DFT results

Crystal  Case  Method  Mean Hf–O anchoring bond length, pre-kick [Å]  Mean Hf–S anchoring bond length, pre-kick [Å]  S–Hf internuclear separation for the bond holding it to the surface before the recoil is applied [Å]  Intra-group Hf-S bond length in the unkicked structure [Å]  net Bader (AIM) charge on the group in the pre-recoil state [e]  Initial Bader charge of the Hf recoil atom [e]
reconstructed clean monoclinic HfO₂(001) after replacing O with S at a density of 8.5 per nm²  recoil ejection of HfS from the surface, kick along the outward normal to the group HfS as a whole with ligands that it shared with its neighbours, which has 2 Hf-O, 3 Hf-S and 1 S-Hf bonds to the surface and whose Hf lies 1.38 Å below the highest atom, 1.06 nm² cell at 0 K  r2SCAN  2.17  2.54  2.41  2.40  1.25  2.27